DFT results

1. interstitial H near the GeO$_2$/Ge(111) interface, 6.2 Å into the Ge from interface 1, bonded to 2 Ge at charge +1, bonded to 1 Ge at charge -1: HSE (remark: one site in one model; this method missed its lab check) isotropic 73Ge hyperfine splitting constant of the atom bearing the most spin density, in the 0 charge state -90.1 MHz
2. O_i near the SiO$_2$/Si$_{0.75}$Ge$_{0.25}$(001) interface, Si$_{0.75}$Ge$_{0.25}$ coherently strained to Si, 1.9 Å into the amorphous SiO2 from interface 1, bonded to 1 Ge + 2 Si at charge +1, bonded to 2 Si at charge -2: HSE (remark: one site in one model; its depth differs with its charge; this method missed its lab check) isotropic 73Ge hyperfine splitting constant of the atom bearing the most spin density, in the +1 charge state -151.8 MHz